DFT results

The (110) face of Co-Pt-Zn compound CoPtZn2 [Fm-3m] (8.3 Å film) was studied in PBEsol, where its surface energy equals 1.76 J/m2.

Within PBEsol, the (110) face of potassium lithium zinc telluride KLiZnTe2 [C2/m] (8.3 Å film) is found to have a surface energy of 0.42 J/m2.

The (100) face of Nb-Fe compound Nb2Fe [I4/mcm] (12.0 Å film) was studied in LDA (remark: doubtful: it includes the strain energy of another functional's geometry), where its surface energy equals 2.99 J/m2.

The (110) surface of Sr2RuH6 [Fm-3m] (10.6 Å film) was studied in HSE06, where its surface energy equals 0.74 J/m2.

Within PET-MAD-S 1.6 (machine-learned potential), the (001) face of lead cadmium sulfide Pb4CdS5 [I4/m] (8.8 Å film) is found to have a surface energy of 0.28 J/m2.

Within GAM, the (311) surface of Cu3Ge [Pm-3m] (4.4 Å film) (remark: doubtful: it includes the strain energy of another functional's geometry) is found to have a surface energy of 1.19 J/m2.

a (110)-oriented HgCu2GeS2Te2 surface [Fmm2] (8.7 Å film) was studied in SG4 (remark: doubtful: it includes the strain energy of another functional's geometry), where its surface energy equals 0.40 J/m2.

The (100) face of Mg-Ti-Zn compound MgTiZn [P4/nmm] (7.9 Å film) was studied in PET-MAD-S 1.6 (machine-learned potential), where its surface energy equals 1.49 J/m2.

a (11-20)-oriented Ga3BN3P surface [P3m1] (6.4 Å film) was studied in HSE06, where its surface energy equals 1.44 J/m2.

Within BEEF-vdW, a (010)-oriented Ni3Sb2As2 surface [P21/c] (6.4 Å film) (remark: doubtful: it includes the strain energy of another functional's geometry) is found to have a surface energy of 0.88 J/m2.

Within SevenNet-l3i5 (machine-learned potential), the (100) face of Pt-Pb compound PtPb2 [I4/mcm] (7.0 Å film) is found to have a surface energy of 0.26 J/m2.

Within HISS, the (0001) face of Mg-Ga compound MgGa2 [P63/mmc] (3.4 Å film) (remark: doubtful: it includes the strain energy of another functional's geometry) is found to have a surface energy of 1.63 J/m2.

Within MACE-MPA-0 (machine-learned potential), the (010) surface of Ti2WCo3Ge3 [Amm2] (10.5 Å film) is found to have a surface energy of 2.24 J/m2.

The (110) surface of half-Heusler ScNiBi [F-43m] (8.7 Å film) was studied in MACE-MPA-0 (machine-learned potential), where its surface energy equals 1.06 J/m2.

Within LDA, the (100) face of Cu-Au-Sn compound CuAuSn [I4/mmm] (6.1 Å film) is found to have a surface energy of 1.32 J/m2.

The (11-20) face of strontium magnesium zinc germanide SrMgZn2Ge2 [P-3m1] (8.6 Å film) was studied in PBEsol, where its surface energy equals 0.72 J/m2.

Within PBEsol, the (010) surface of YIr2B2 [Fddd] (4.6 Å film) is found to have a surface energy of 2.11 J/m2.

a (110)-oriented BeGeSb2 surface [I-42d] (8.2 Å film) was studied in PET-OMat-S (machine-learned potential), where its surface energy equals 0.66 J/m2.

Within HSE06, a (010)-oriented In2Rb2As2O surface [C2/m] (10.7 Å film) is found to have a surface energy of 0.49 J/m2.

Within r²SCAN, the (001) face of Ni-Cu compound Ni2Cu [I41/amd] (10.5 Å film) is found to have a surface energy of 2.11 J/m2.

The (100) face of strontium scandium antimonide SrScSb [P4/nmm] (6.8 Å film) was studied in PET-OMat-S (machine-learned potential), where its surface energy equals 0.66 J/m2.

The (10-10) face of lanthanum indium germanide La3In2Ge [P-3m1] (4.7 Å film) was studied in r²SCAN, where its surface energy equals 0.88 J/m2.

The (11-20) face of francium zinc arsenide FrZnAs [P-6m2] (4.2 Å film) was studied in PBEsol, where its surface energy equals 0.30 J/m2.

a (11-20)-oriented Zn2Hg2S3Te surface [P3m1] (6.1 Å film) was studied in HSE06 (remark: doubtful: it includes the strain energy of another functional's geometry), where its surface energy equals 0.15 J/m2.

Within HISS, the (10-10) face of La-Pd-Al compound La2PdAl6 [P-3m1] (21.0 Å film) (remark: doubtful: it includes the strain energy of another functional's geometry) is found to have a surface energy of 1.00 J/m2.

Within HSE06, the (100) face of W-Co-Ni compound WCo2Ni [I-4m2] (3.5 Å film) (remark: doubtful: it includes the strain energy of another functional's geometry) is found to have a surface energy of 2.32 J/m2.

Within PET-OMat-S+D3(BJ) (machine-learned potential), a (100)-oriented RbCsSb2S4 surface [C2] (19.7 Å film) is found to have a surface energy of 0.29 J/m2.

The (100) surface of AgSnBi [I4mm] (8.4 Å film) was studied in r²SCAN (remark: doubtful: it includes the strain energy of another functional's geometry), where its surface energy equals 0.44 J/m2.

The (100) face of strontium tin sulfide SrSnS2 [Pmn21] (10.4 Å film) was studied in HSE12 (remark: doubtful: it includes the strain energy of another functional's geometry), where its surface energy equals 0.57 J/m2.

Within PBEsol, the (10-10) surface of HfAu2Al [P63/mmc] (11.4 Å film) is found to have a surface energy of 1.96 J/m2.

a (11-20)-oriented Mg4SeTe3 surface [R3m] (8.9 Å film) was studied in PBEsol, where its surface energy equals 0.36 J/m2.

Within optPBE-vdW, the (101) face of Ca-Ta-Ir compound CaTaIr [P4/nmm] (7.5 Å film) (remark: doubtful: it includes the strain energy of another functional's geometry) is found to have a surface energy of 1.59 J/m2.